Formula	Space group	Case	Theory	Remark	Result
NbNi7	P-6m2	Au_Ni center (site 3 of 3), site fraction 1/21	TM	-	density of states within about 0.4 eV of the Fermi energy 1.343 states/eV per atom
ordered In0.6Ga0.4Te	C2/m	Sb_In center (site 1 of 2), x_Sb = 16.7%	HSE06	-	density of states within about 0.4 eV of the Fermi energy 0.346 states/eV per atom
Ti4SnC2Se	P-6m2	Mo substituting for Ti (site 1 of 2), 1 in 16	r2SCAN	-	density of states within about 0.4 eV of the Fermi energy 0.433 states/eV per atom
W3MoCrN5	P3m1	Ta substituting for W (site 2 of 3), 1 in 12	HSE06	doubtful: the cell isn't fully relaxed	density of states within about 0.4 eV of the Fermi energy 0.426 states/eV per atom
HfPt2Se4Te2	P1	-	LDA	-	density of states within about 0.4 eV of the Fermi energy 0.309 states/eV per atom
Y7Ga3N2	P2/m	Al_Ga center (16-fold site), site fraction 1/6	PBEsol	-	density of states within about 0.4 eV of the Fermi energy 0.486 states/eV per atom
BaRh2Ge2	I4/mmm	As_Ge center, x_As = 25%	LDA	-	density of states within about 0.4 eV of the Fermi energy 0.447 states/eV per atom
Y4RuPt3	P4/mmm	neutral Pt vacancy (site 1 of 2), 32-atom cell	HSE06	-	density of states within about 0.4 eV of the Fermi energy 0.391 states/eV per atom
Ti5NbC2N4	P3m1	V_Ti (q = 0) center (site 3 of 5), 48-atom host supercell	HSE12s	-	density of states within about 0.4 eV of the Fermi energy 0.258 states/eV per atom
Ti13Co2	P-1	V_Ti (q = 0) center (site 2 of 7), 30-atom host supercell	r2SCAN	-	density of states within about 0.4 eV of the Fermi energy 1.241 states/eV per atom
yttrium dialuminide (YAl2)	I41/amd	-	r2SCAN	-	density of states within about 0.4 eV of the Fermi energy 0.486 states/eV per atom
La2Pt3Zn2	P21/m	neutral La vacancy (12-fold site), 28-atom cell	r2SCAN	-	density of states within about 0.4 eV of the Fermi energy 0.414 states/eV per atom
Sr2Fe3O3S2	Pbam	Bi_S center, site fraction 1/8	r2SCAN+rVV10	-	density of states within about 0.4 eV of the Fermi energy 0.228 states/eV per atom; spin polarisation near the Fermi level -58.23 %; total spin magnetic moment of the cell 47 μB; largest single-site spin moment (m_max) 3.514 μB
VBr2I	Cmcm	Vac_V (q = 0) center, 32-atom host supercell	r2SCAN+D3(BJ)	-	density of states within about 0.4 eV of the Fermi energy 0.431 states/eV per atom; spin polarisation near the Fermi level 92.36 %; total spin magnetic moment of the cell 11 μB; largest single-site spin moment (m_max) 1.960 μB
Ba3Ir4In4	I-42m	neutral Ir-on-In antisite, 33-atom cell	PBEsol	-	density of states within about 0.4 eV of the Fermi energy 0.657 states/eV per atom
MgAg2TeSe4	Imma	-	HISS	-	density of states within about 0.4 eV of the Fermi energy 0.091 states/eV per atom
Ca6AgGa5	Cmmm	neutral Ca vacancy (next to 2 Ag and 6 Ga), 36-atom cell	HSE06	-	density of states within about 0.4 eV of the Fermi energy 0.416 states/eV per atom
A15 Mo3Sn	Pm-3n	Ir_Sn center, site fraction 1/8	HSE06	-	density of states within about 0.4 eV of the Fermi energy 0.480 states/eV per atom
potassium iron(II) fluoride (KFeF3)	Pm-3m	O_F center, x_O = 4.17%	MS-PBEl	-	density of states within about 0.4 eV of the Fermi energy 0.238 states/eV per atom; spin polarisation near the Fermi level -98.99 %; total spin magnetic moment of the cell 33 μB; largest single-site spin moment (m_max) 3.831 μB
Ta2Pd9Ni	P4/mmm	Ta_Ni (q = 0) center, 48-atom host supercell	r2SCAN+rVV10	-	density of states within about 0.4 eV of the Fermi energy 0.565 states/eV per atom; spin polarisation near the Fermi level -17.46 %; total spin magnetic moment of the cell 2.998 μB; largest single-site spin moment (m_max) 0.964 μB
Cr8Ru	I4/mmm	V_Cr (q = 0) center (8-fold site), 27-atom host supercell	r2SCAN	-	density of states within about 0.4 eV of the Fermi energy 0.847 states/eV per atom
Mg3PtPd2Zn3	P-62m	Zn_Pd (q = 0) center, 27-atom host supercell	HSE06	-	density of states within about 0.4 eV of the Fermi energy 0.291 states/eV per atom
ZrPtPdIn	F-43m	-	PBEsol	-	density of states within about 0.4 eV of the Fermi energy 0.569 states/eV per atom
Sc3C2	P-3m1	-	sX-LDA	-	density of states within about 0.4 eV of the Fermi energy 0.339 states/eV per atom